Computed values

r2SCAN run on amorphous InGaZnO₄ quenched at 3 K/ps, Ga atom (bonded to 4 O; 3.00 Å from the defect) at interstitial H (charge -1; as H on metal; nearest metals Zn at 1.6 Å, Zn at 1.8 Å, Ga at 3.0 Å, Zn at 3.4 Å and Zn at 3.4 Å) (remark: not checked against measurements; a learned potential made the glass; usually not the lowest form at this charge; includes a lasting rearrangement of the glass; without the cell's charged background, about 0.2 eV higher per unit of positive charge; with the core hole its sign may differ) finished: initial-state Ga 1s binding-energy shift (relative to its element's mean in the defect-free film) = 0.11 eV, initial-state Ga 1s binding-energy shift (relative to the same atom without the defect) = 0.02 eV
r2SCAN run on non-crystalline In–Ga–Zn oxide with [In]:[Ga]:[Zn] = 1:2:1, Ga atom (bonded to 4 O; 1.95 Å from the defect) at an O vacancy (charge +2; the missing O was bonded to 1 In and 2 Ga; nearest metals Ga at 2.0 Å, In at 2.4 Å, Ga at 2.6 Å, Zn at 2.6 Å and In at 3.2 Å) (remark: not checked against measurements; a learned potential made the glass; includes a lasting rearrangement of the glass; without the cell's charged background, about 0.2 eV higher per unit of positive charge; with the core hole its sign may differ) finished: initial-state Ga 1s binding-energy shift (relative to its element's mean in the defect-free film) = 0.09 eV, initial-state Ga 1s binding-energy shift (relative to the same atom without the defect) = 0.09 eV
r2SCAN run on amorphous Ga-Zn oxide (Ga:Zn = 2:1), Ga atom (bonded to 4 O; 3.18 Å from the defect) at interstitial H (charge -1; as H on metal; nearest metals Ga at 1.6 Å, Zn at 1.8 Å, Ga at 2.9 Å, Ga at 3.2 Å and Zn at 3.2 Å) (remark: not checked against measurements; a learned potential made the glass; usually not the lowest form at this charge; includes a lasting rearrangement of the glass; without the cell's charged background, about 0.2 eV higher per unit of positive charge; with the core hole its sign may differ) finished: initial-state Ga 1s binding-energy shift (relative to its element's mean in the defect-free film) = 0.50 eV, initial-state Ga 1s binding-energy shift (relative to the same atom without the defect) = -0.25 eV
r2SCAN run on amorphous In-Ga-Zn oxide (In:Ga:Zn = 1:3:2), Ga atom (bonded to 4 O; 3.65 Å from the defect) at an O vacancy holding one H (charge +1; as H on metal; the missing O was bonded to 1 In, 1 Ga and 2 Zn; nearest metals Ga at 1.8 Å, Zn at 1.9 Å, In at 2.4 Å, Zn at 2.6 Å and Ga at 3.6 Å) (remark: not checked against measurements; a learned potential made the glass; without the cell's charged background, about 0.2 eV higher per unit of positive charge; with the core hole its sign may differ) finished: initial-state Ga 1s binding-energy shift (relative to its element's mean in the defect-free film) = 0.01 eV, initial-state Ga 1s binding-energy shift (relative to the same atom without the defect) = 0.07 eV